[PBEsol] trigonal Co₂CuTi₃ in P3̄m1, (101̄0) facet, 3.6 Å film: average nearest-neighbor distance ⟨d_NN⟩ = 2.246 Å, slab thickness d between the centres of the outermost atoms = 2.399 Å, min. internuclear distance = 2.098 Å
[PBEsol] triclinic Ga₂MnS₂Se₂ in P1: max. atomic spin moment m_s = 4.102 μ_B
[r2SCAN] hexagonal AsFeMn in P6̄2m, phosphorus substitutional on arsenic (next to 6 Fe and 3 Mn), 1 in 9: substitution energy = -1.28 eV
[r2SCAN] monoclinic Al₂GaN₆Sc₃ in Pm: cell parameter a = 5.287 Å, lattice parameter b = 3.055 Å, lattice parameter c = 7.486 Å
[PBEsol] monoclinic CGe₆SiSn₄ in Cm: incompressibility = 64 GPa
[PBEsol] RbKN4 in C2/m, (010) surface, 6.7 Å film: γ_surf = 0.24 J/m2
[HISS] monoclinic CaHfP₄Y₂ in P2/m, neutral yttrium vacancy (site 2 of 2), 32-atom cell: density of states within about 0.4 eV of the Fermi energy = 0.280 states/eV per atom
[mBEEF] Ti2Ga5 in P4/mbm: density of states within about 0.4 eV of the Fermi energy = 0.518 states/eV per atom
[HSE06] La2Pd6Zn in P-3m1, (10-10) surface, 9.9 Å film (remark: doubtful): workfunction = 3.14 eV
[r2SCAN] monoclinic La₃LuSSeTe₂ in Pm: mean separation ⟨d⟩ between lanthanum and its 6 closest neighbors = 3.120 Å, mean separation ⟨d⟩ between lutetium and its 6 closest neighbors = 2.957 Å
[r2SCAN+D3(BJ)-ATM] rhombohedral CTi₄ in R3̄m, (101̄1) facet, 7.7 Å film: density of states within about 0.2 eV of the Fermi energy = 0.944 states/eV per atom
[vdW-DF-cx+SOC] Fe3Co4, (001) film, about 10 Å thick ({100} on the underlying cubic axes): workfunction = 4.22 eV
[SOGGA] cubic Fe₉SSe₇ in F4̄3m (remark: doubtful: it includes the strain energy of another functional's geometry): enthalpy of formation = -0.23 eV atom⁻¹
[rVV10] HfSn3S2Se6 in Pm, Cl substituting for S (next to 3 Sn), 1 in 8: substitution energy = -1.18 eV
[PBEsol] monoclinic Ge₃SSeTe in Cm, (010) facet, 4.0 Å film: γ_surf = 0.27 J/m2
[PBEsol] rhombohedral Ca₄GeN₈Sn₃ in R3̄m, neutral calcium interstitial, 32-atom cell, from the pure elements: formation enthalpy = 5.30 eV
[r2SCAN+D3(BJ)-ATM] tetragonal Mo₂O₁₀TaV in P4mm, tungsten substitutional on molybdenum, 1 in 4 (remark: doubtful: the cells may differ in a second way, such as a distortion that only some of them made, so their differences needn't come from the stated change): density of states within about 0.4 eV of the Fermi energy = 0.208 states/eV per atom, spin polarization near the Fermi level = 16.39 %, total spin magnetic moment of the cell = 2.922 μ_B, max. atomic spin moment m_s = 0.796 μ_B
[OFR2] monoclinic GePdZr in P2₁/m: density of states within about 0.4 eV of the Fermi energy = 0.353 states/eV per atom
[r2SCAN] MgZn2O3 in P3m1, Li substituting for Zn (site 4 of 4), 1 in 16: substitution energy = 0.92 eV
[PBEsol] trigonal Br₆LaNaSr in P3, neutral lanthanum interstitial, 27-atom cell: total spin magnetic moment of the cell = 3 μ_B, max. atomic spin moment m_s = 0.654 μ_B
[LDA] trigonal RhSb₂Zr₆ in P31m, indium substitutional on antimony, 1 in 6: density of states within about 0.4 eV of the Fermi energy = 0.934 states/eV per atom
[HSE06] triclinic C₂O₂Rb in P1̄, arsenic substitutional on carbon, 1 in 12 (remark: doubtful: it includes the strain energy of another functional's geometry): substitution energy = 2.02 eV
[PBEsol] tetragonal IrTa in P4/mmm, (110) facet, 10.1 Å film: workfunction = 4.72 eV
[r2SCAN] SrLaAl2O6 in P4/mmm: atomic volume = 10.9 Å³ per atom